Calculated properties

1. YNi2B2C (space group I4/mmm), neutral Ni vacancy, Ni-rich: DFT (r2SCAN) formation energy 2.2 eV
2. wurtzite AlN (space group P63mc), Be on Al's site next to a vacancy of Al: hybrid DFT (HSE06) (remark: Be_Al–v_Al(+1) can rearrange into a lower defect; the host may rearrange around Be_Al–v_Al(+1); Be_Al–v_Al can rearrange into a lower defect) net spin moment at charge +1 1 μB
3. ZnSO4 (space group No. 62), substitutional N impurity at the O site (N(O)), 4c lattice site at (0.35, 0.25, 0.45) in reduced coordinates: r2SCAN with HSE06 band edges (remark: By its imaginary polar vibration the perfect crystal would distort at 0 K, and these numbers are for the undistorted form) number of unpaired electrons in the +1 charge state 2, number of unpaired electrons in the 0 charge state 1, number of unpaired electrons in the -1 charge state 0.00
4. β-Ga2O3 (space group C2/m), Hf on Ga's site next to In on Ga's site: PBE0 pairing energy for (Hf(Ga)-In(Ga))^{•} from Hf(Ga)^{•} + In(Ga)^{×} (energy cost of separating the pair) 0.00 eV
5. SrSb2F10 (space group Cc): r2SCAN+rVV10 theoretical minimum vertical band gap in the presence of SOC 4.16 eV
6. Sr2Si2Se5 (space group No. 14), substitutional Sb impurity at the Se site (Sb(Se)), 4e Wyckoff site, (x, y, z) = (0.09, 0.08, 0.94): r2SCAN+rVV10 with HSE06 band edges zero-phonon line energy E_ZPL for capture of an electron by the defect with charge 0 1.56 eV, relaxation energy for electron capture in charge state 0 0.42 eV, mean phonon energy ħω for electron capture at q = 0 26 meV, HR factor S, lower limit (e⁻ capture, charge state 0) 16.5, classical NMP barrier (e⁻ capture, initial charge state 0) 0.77 eV, PL peak position for radiative electron capture by the 0 charge state 1.14 eV
7. Tl2Se3 (001) (space group No. 15), top layer a half-occupied layer of Se, then Se and Tl, from the bulk band edges: r2SCAN+rVV10 electron affinity 4.0 eV
8. K2CoCl4 (010) (space group No. 14), top layer Cl, then KCl, from the bulk band edges: r2SCAN+U+rVV10 electron affinity 3.4 eV